Computed values

formula & space group & system & theory & remark & ionization energy [eV] \\
\hline
Cs2WS4 & Pnma & (100) facet, CsS-terminated, with CsS2 beneath, from the bulk band edges & HSE & - & 5.66 \\
ThTi2O6 & C2/c & (110) facet, O-terminated, with O and ThTiO beneath, from the bulk band edges & HSE & - & 7.55 \\
SrAlNbO5 & C2/c & (110) facet, Sr-terminated, with O beneath, from the bulk band edges & HSE & - & 5.04 \\
CdSb-type ZnAs & - & (010) facet, Zn-terminated, with As beneath, from the bulk band edges & r²SCAN & - & 4.72 \\
Mg3HgS4 & Pmn21 & (100) facet, MgHgS2-terminated, with Mg2S2 beneath, from the bulk band edges & HSE & - & 7.06 \\
InGaAsP & R3m & (01-18) facet, InP-terminated, with GaAs beneath, from the bulk band edges & HSE & - & 4.97 \\
BeGeAsP & I212121 & (001) facet, terminated by a half layer of As, with BeGe beneath, from the bulk band edges & r²SCAN & - & 5.48 \\
C30H28CuN8O6S2 & P-1 & (010) facet, terminated by H (out of H2N), with C, HN (out of H2N), C, C, H, C, C, HO2, C, H, N, C, N, C2H3O, C, C2H2, C, H, H, 2 H and 2 C beneath, from the bulk band edges & r2SCAN+rVV10 & - & 6.69 \\
BaVO3Cl & Pnma & (101) facet, Cl-terminated, with Ba beneath, from the bulk band edges & HSE & - & 7.74 \\
C4H8Cl2NpO3 & C2/c & (11-1) facet, terminated by Cl (out of HCl), with H, H (out of HCl) and H beneath, from the bulk band edges & r2SCAN+rVV10 & - & 7.37 \\
ZnAl2GeN4 & I-42m & (101) facet, terminated by a half layer of Zn, with N beneath, from the bulk band edges & r²SCAN & - & 6.19 \\
Ba4HfRu3O12 & R-3m & (10-11) surface, ending in Ba over O, from the bulk band edges & r²SCAN & - & 3.24 \\
Na2LiGaAs2 & Cmce & (010) facet, Na-terminated, with As beneath, from the bulk band edges & HSE & - & 2.96 \\
Ba3Al2N4 & Pnna & (100) facet, terminated by 2 Ba, with 2 N and 2 N beneath, from the bulk band edges & HSE & The ionisation energy lies outside the usual range, so it may be wrong & 1.39 \\
HgCdS2 & Pna21 & (010) surface, ending in HgCdS2 over HgCdS2, from the bulk band edges & r2SCAN+rVV10 & - & 5.88 \\
Ba3NiSb2O9 & P63/mmc & (0001) facet, terminated by a half layer of Ni, with BaO3 beneath, from the bulk band edges & r2SCAN+U & - & 5.47 \\
BaMn2O3 & Immm & (010) surface, ending in BaMn2O3 over BaMn2O3, from the bulk band edges & r2SCAN+U & - & 3.60 \\
Zr2Ni2InSb & I-42d & (101) facet, ZrSb-terminated, with Ni beneath, from the bulk band edges & HSE & - & 4.32 \\
Ba(NH3)(BH4)2 & Pnma & (100) facet, terminated by 2 H (out of H2B), with B (out of H2B) and H beneath, from the bulk band edges & HSE & - & 8.41 \\
RbBaTaS4 & Pnma & (100) facet, Rb-terminated, with 2 S, S, Ta and BaS beneath, from the bulk band edges & r2SCAN+rVV10 & - & 5.59 \\
BaPdF4 & I4/mcm & (100) facet, terminated by 2 F, with BaPd beneath, from the bulk band edges & r²SCAN & - & 6.15 \\
CuCrP2S6 & P21/c & (001) facet, terminated by 6 S, with Cu beneath, from the bulk band edges & HSE & - & 6.73 \\
CaInAlS4 & Cmcm & (010) facet, terminated by 2 S, with InAl beneath, from the bulk band edges & r²SCAN & - & 7.02 \\
Nd2Te3 & Pnma & (100) facet, Te-terminated, with Nd and Te beneath, from the bulk band edges & r2SCAN+rVV10 & 4f levels left out & 5.04 \\